The reaction N-H* + Ru(EtCp)(NC4H4) → N-Ru(NC4H4)* + EtCpH (Ru(EtCp)(NC4H4) = (ethylcyclopentadienyl)(pyrrolyl)ruthenium) on a-Si₃N₄ slab terminated by NH₂ (4.3 nm⁻²) and NH (4.3 nm⁻²) (1.16 nm² cell, gas at 10 Pa) was studied in transition-state theory on r2SCAN+rVV10 (remark: this method missed its lab check on sticking probabilities; a structure isn't fully relaxed; its edge-sharing tetrahedra may be unusually reactive; one patch of a glass that a learned potential made; the product can fall back, so it assumes a further step that takes 1 s; the slab has a lower form), where its lg(r_net / s⁻¹) per site, competing pathways excluded, T = 350 °C equals -20.0 and its lg(r_net / s⁻¹) per site, competing pathways excluded, T = 450 °C equals -16.7.

Within transition-state theory on optB88-vdW//r2SCAN+rVV10, the reaction Si-H* + RuO4 → Si-(RuO4·H)* on Si(110) surface with each topmost Si atom capped by one hydrogen atom (1.25 nm² cell, gas at 10 Pa) (remark: r2SCAN+rVV10 missed its lab check on sticking probabilities; a lower path may exist; a lower, reacted state exists; an electron probably moves on adsorption) is found to have an Arrhenius activation energy referenced to the adsorbed state at 250 °C of 0.11 eV and a log10 of the surface reaction rate constant relative to the adsorbed state, k in s⁻¹, T = 250 °C of 10.9.

The initial uptake of bis(1-dimethylamino-2-propoxo)copper with no inhibitor on clean Ru(0001) vs. amorphous SiO₂ with 4.1 OH/nm² (precursor at 10 Pa) was studied in transition-state theory on optB88-vdW//r2SCAN+rVV10 (no better than guessing on published processes) (remark: r2SCAN+rVV10 missed its lab check on sticking probabilities; first steps on ideal surfaces, not a film's selectivity; one patch of a glass that a learned potential made; the slab has a lower form; this approach missed its lab check on selectivity; uptake on Ru(0001) may be too high), where its log10 of the uptake selectivity for Ru(0001) over SiO₂ (ratio of rates) at 150 °C equals 0.0, its log10 of the uptake selectivity for Ru(0001) over SiO₂ (ratio of rates) at 250 °C equals 0.0 and its log10 of the uptake selectivity for Ru(0001) over SiO₂ (ratio of rates) at 350 °C equals 0.0.

Within transition-state theory on rev-vdW-DF2//r2SCAN+rVV10, tricarbonyl(trimethylenemethane)ruthenium adsorbed on a full inhibitor layer of (dimethylamino)dimethyl(3,3,3-trifluoropropyl)silane (bound by SiMe2(C2H4CF3)(NMe2) → SiC7H15NF3* + ½ H2; 1.9 per nm²), less one molecule per cell, on bare Ru(0001) slab (1.57 nm² cell, gas at 10 Pa) (remark: not checked against measurements; with estimated vibrations) is found to have a log10 θ_mol,eq (fractional, non-reactive) at 250 °C of -4.5.

Within transition-state theory on rev-vdW-DF2//r2SCAN+rVV10, the reaction [C5H9O2]* + Mo(CO)6 → [C5H9O2]Mo(CO)5* + CO at a full inhibitor layer of pivalic acid (bound by tBuCOOH → C5H9O2* + ½ H2; 3.9 per nm²), less one molecule per cell, on clean TiN(100) surface (1.78 nm² cell, gas at 10 Pa) (remark: not checked against measurements; from a constrained structure, not a true saddle; its electronic state is in doubt; the final products' energy is unknown; with estimated vibrations) is found to have a lg(r_net / s⁻¹) per site, competing pathways excluded, T = 150 °C of -56.8, a lg(r_net / s⁻¹) per site, competing pathways excluded, T = 250 °C of -46.3 and a lg(r_net / s⁻¹) per site, competing pathways excluded, T = 350 °C of -39.1.

Within optB88-vdW//r2SCAN+rVV10, the reaction O-H* + Mo(cht)(CO)3 → O-Mo(CO)3(cht·H)* (Mo(cht)(CO)3 = tricarbonyl(cycloheptatriene)molybdenum) on (0001) surface of wurtzite CoO bearing 5.7 bridging OH groups per square nanometre, representing cobalt native oxide (1.40 nm² cell) (remark: not checked against measurements; this method nearly closes the oxide's gap) is found to have a reaction energy to the adsorbed products, relative to the separated reactants of -0.73 eV.

Within transition-state theory on r2SCAN+rVV10, the reaction C2H3O2* + H2 → AcOH + H* at a full inhibitor layer of acetic acid (bound by AcOH + OH* → C2H3O2* + H2O; 3.8 per nm²) on disordered RuO₂ adlayer on Ru(0001) with surface OH coverage of 3.8 per nm² (model of native RuOx on Ru) (1.57 nm² cell, gas at 10 Pa) (remark: this method missed its lab check on layers' densities and losses; one patch of a glass that a learned potential made) is found to have an Arrhenius activation energy referenced to the adsorbed state at 250 °C of 0.70 eV, a log10(A / s⁻¹) for the reaction from the adsorbed state at 250 °C of 12.3, a log10 of the surface reaction rate constant relative to the adsorbed state, k in s⁻¹, T = 250 °C of 5.6, an E_a,des of the gaseous product at 250 °C (Arrhenius) of 0.65 eV, a lg(A/s⁻¹), desorption of the gaseous product, T = 250 °C of 18.5 and a log10(k_des/s⁻¹) of the gaseous product at 250 °C of 12.2.

Within transition-state theory on r2SCAN+rVV10, the reaction C6H17N2Si* → CH2* + C5H15N2Si* at a full inhibitor layer of bis(dimethylamino)dimethylsilane (bound by SiMe2(NMe2)2 → SiC6H17N2* + ½ H2; 0.7 per nm²) on bare Co(0001) (1.47 nm² cell) (remark: this method missed its lab check on layers' densities and losses; faster ways of decomposing weren't searched; the product can fall back, so it assumes a further step that takes 1 s; the products may lie far above their lowest places; with estimated vibrations) is found to have a lg(r_net / s⁻¹) per site, competing pathways excluded, T = 150 °C of -1.4, a lg(r_net / s⁻¹) per site, competing pathways excluded, T = 250 °C of -1.2, a lg(r_net / s⁻¹) per site, competing pathways excluded, T = 350 °C of -1.1 and a lg(r_net / s⁻¹) per site, competing pathways excluded, T = 450 °C of -1.1.

Within r2SCAN+rVV10, the reaction O-H* + MoCl5 → O-MoCl4* + HCl at a full inhibitor layer of benzoic acid (bound by PhCOOH + OH* → C7H5O2* + H2O; 3.4 per nm²) on amorphous SiO₂ surface bearing 4.1 OH groups per nm² (1.45 nm² cell) (remark: one patch of a glass that a learned potential made; the slab has a lower form) is found to have a TS bond length of the reacting H–Cl pair of 1.63 Å, a TS bond length of the reacting Mo–O pair of 2.22 Å, a TS bond length of the reacting O–H pair of 1.11 Å and a TS bond length of the reacting Mo–Cl pair of 3.26 Å.

Within optB88-vdW//r2SCAN+rVV10, bis(ethylcyclopentadienyl)ruthenium adsorbed on a full inhibitor layer of (dimethylamino)trimethylsilane (bound by SiMe3(NMe2) → SiC5H14N* + ½ H2; 2.0 per nm²), less one molecule per cell, on bare Cu(100) slab (1.01 nm² cell) (remark: not checked against measurements; crowded by its periodic images) is found to have an adsorption energy for molecular (undissociated) adsorption, negative if favourable of -1.19 eV.

The reaction C8H20NSi* → CH2* + C7H18NSi* at a full inhibitor layer of butyl(dimethylamino)dimethylsilane (bound by SiMe2(nBu)(NMe2) → SiC8H20N* + ½ H2; 2.0 per nm²) on bare Mo(110) slab (1.54 nm² cell) was studied in optB88-vdW//r2SCAN+rVV10 (remark: r2SCAN+rVV10 missed its lab check on layers' densities and losses; the products may lie far above their lowest places), where its E_rxn, adsorbed final state equals -0.12 eV.

HfCl4 adsorbed on a full inhibitor layer of (3-aminopropyl)triethoxysilane (bound by APTES → SiC7H18NO2* + C2H5O*; 1.3 per nm²) on bare W(110) (1.48 nm² cell) was studied in optB88-vdW//r2SCAN+rVV10 (remark: not checked against measurements; the adsorbed precursor has a lower state, perhaps behind a barrier; the reference layer relaxed to a lower form), where its adsorption energy for molecular (undissociated) adsorption, negative if favourable equals -0.64 eV.

H2 adsorbed on amorphous Al₂O₃ (7.2 OH per nm²) after chemisorption of (ethylcyclopentadienyl)(pyrrolyl)ruthenium as O-Ru(EtCp)* at O-H* sites with release of pyrrole (1.11 nm² cell, gas at 10 Pa) was studied in transition-state theory on optB88-vdW//r2SCAN+rVV10 (remark: not checked against measurements; one patch of a glass that a learned potential made; the precursor's own reaction is doubtful; the reference surface relaxed to a lower form; the slab has a lower form), where its log10 θ_mol,eq (fractional, non-reactive) at 250 °C equals -9.6.

Within transition-state theory on HSE06-D3(BJ)//r2SCAN+rVV10, the reaction Hf(NMe2)4 → HfC8H24N4(H)* (in which the surface's O-H bond parts, with what it took from the surface in brackets; Hf(NMe2)4 = tetrakis(dimethylamido)hafnium) at a full inhibitor layer of butyl(dimethylamino)dimethylsilane (bound by SiMe2(nBu)(NMe2) + H* → SiC6H15* + C2H7N; 2.5 per nm²) on amorphous HfO₂ surface bearing 6.7 OH groups per nm² (1.19 nm² cell, gas at 10 Pa) (remark: not checked against measurements; a product has no bond to the surface, and might desorb; one patch of a glass that a learned potential made; the product can fall back, so it assumes a further step that takes 1 s; with estimated vibrations) is found to have a lg(r_net / s⁻¹) per site, competing pathways excluded, T = 150 °C of -22.5, a lg(r_net / s⁻¹) per site, competing pathways excluded, T = 250 °C of -22.2 and a lg(r_net / s⁻¹) per site, competing pathways excluded, T = 350 °C of -22.0.

Within rev-vdW-DF2//r2SCAN+rVV10, the reaction O-H* + MoO2(acac)2 → O-MoO2(acac)* + Hacac (MoO2(acac)2 = bis(acetylacetonato)dioxomolybdenum) on Cu₂O(100) with 5.6×10¹⁴ cm⁻² bridging OH (copper native oxide model) (1.43 nm² cell) (remark: not checked against measurements; a structure isn't fully relaxed) is found to have a reaction energy to the adsorbed products, relative to the separated reactants of -0.84 eV and a desorption energy E_des of the gas-phase product of 0.23 eV.

Within ωB97M-V//r2SCAN+rVV10, bis(ethylcyclopentadienyl)ruthenium adsorbed on (0001) facet of hexagonal La₂O₃ bearing 10.0 hydroxyl (OH) groups per square nanometer (1.20 nm² cell) (remark: not checked against measurements; the slab has a lower form; the surface has many forms, and lower ones may exist) is found to have an adsorption energy for molecular (undissociated) adsorption, negative if favourable of -1.03 eV.